Computed values

Sc6PdSi2 (P31m) was studied in HSE03 (remark: doubtful: the cell's symmetry or starting geometry may have kept it from a lower structure), where its density of states within about 0.4 eV of the Fermi energy equals 1.010 states/eV per atom.